ωB97M-V//r²SCAN+rVV10 gives the reaction OH* + pyrrole → NC4H4* + H2O on model SiOCH: methylated a-SiO2, 2.8 Si-CH3 nm⁻², 1.4 OH nm⁻² (1.45 nm² cell) (remark: r2SCAN+rVV10 missed its lab check on barriers; one patch of a glass that a learned potential made; the slab may have a lower form) an energy barrier with respect to the adsorbed state of 2.09 eV and an ETS relative to the separated reactants of 1.38 eV.
HSE06-D3(BJ)//r²SCAN+rVV10 gives the etch step PF3(g) → F (on 1 Ge) + PF2 (on 1 Ge) (PF3 breaking its P-F bond) on unpassivated (100) surface of germanium with p(2×2)-ordered asymmetric dimers (1.28 nm² cell) (remark: not checked against measurements; a higher saddle may lie on the way) a reaction barrier measured from the adsorbed initial state of 0.75 eV, a TS energy relative to isolated reactants of -0.03 eV and a reverse barrier height of 0.48 eV.
HSE06-D3(BJ)//r²SCAN+rVV10 with a ωB97M-V cluster correction predicts that the reaction SiH3Cl(g) → SiH3* + Cl* (dissociative adsorption) at the two atoms of the upper terrace's last dimer (bare Si and bare Si) on otherwise H-covered Si(001)-2×1 with rebonded SB steps (4.73 nm² cell) (remark: r2SCAN+rVV10 missed its lab check on barriers) has an activation energy with respect to the adsorbed reactant of 0.18 eV, an ETS relative to separated reactants of -0.22 eV, an activation energy of the reverse reaction of 2.21 eV and an overall kinetic barrier (largest cumulative energy climb between any state and a later one) of 0.18 eV.
RPBE//r²SCAN+rVV10 gives the etch step *AlF3 + HF(g) → *AlF3-F + H (on 1 O) (HF splitting its H-F bond) on fluorinated α-Al2O3(1-102), with 8.2 terminal F and 8.2 bridging F per nm² (1.22 nm² cell) (remark: not checked against measurements; a higher saddle may lie on the way; a lower path may exist; a surface atom is also pulled from its site; the saddle covers only a later part of the step; the surface is metastable, as it has a lower form) a reaction barrier measured from the adsorbed initial state of 2.63 eV and a TS energy relative to isolated reactants of 1.72 eV.
rev-vdW-DF2//r²SCAN+rVV10 predicts that the reaction ZnEt2 → C4H9Zn* + H* (by C-H scission, with the H going to the surface's N; ZnEt2 = diethylzinc) on bare TiN(100) slab (1.16 nm² cell) (remark: r2SCAN+rVV10 missed its lab check on barriers) has an energy barrier with respect to the adsorbed state of 1.35 eV and an ETS relative to the separated reactants of 0.43 eV.
ωB97M-V//r²SCAN+rVV10 predicts that the reaction O-H* + MoCp2H2 → O-MoH(C5H5)2* + H2 (MoCp2H2 = bis(cyclopentadienyl)dihydridomolybdenum) on β-Si3N4(0001) with 6.0 × 10¹⁴ cm⁻² OH and 6.0 × 10¹⁴ cm⁻² NH (1.50 nm² cell) (remark: r2SCAN+rVV10 missed its lab check on barriers; the slab has a lower form) has an energy barrier with respect to the adsorbed state of 1.89 eV and an ETS relative to the separated reactants of 0.93 eV.
HSE06-D3(BJ)//r²SCAN+rVV10 predicts that the reaction I* + H* → HI(g) (recombinative desorption) at the two atoms of one dimer (Si-I and Ge-H) on otherwise uncovered silicon (001) surface with 2×1 periodicity (2.36 nm² cell) (remark: r2SCAN+rVV10 missed its lab check on barriers; no saddle was found) has a forward activation energy of 2.64 eV.
ωB97M-V//r²SCAN+rVV10 predicts that the reaction O-Hf(NMe2)3* + H2O → O-Hf(NMe2)2(OH)* + HNMe2 (co-reactant's ligand exchange; following O-H* + Hf(NMe2)4 → O-Hf(NMe2)3* + HNMe2; the grafted Hf is bonded to two O and one OH of the surface) on hydroxylated (001) surface of monoclinic HfO2, bearing 7.6 bridging OH groups per square nanometre (1.06 nm² cell) (remark: r2SCAN+rVV10 missed its lab check on barriers) has an Ea from an intermediate of 0.20 eV, an ETS relative to separated reactants of -0.93 eV, a ΔE‡_rev (referenced to an intermediate) of 0.46 eV and an overall reaction barrier, maximum energy rise from any state to a subsequent state, including product desorption of 1.08 eV.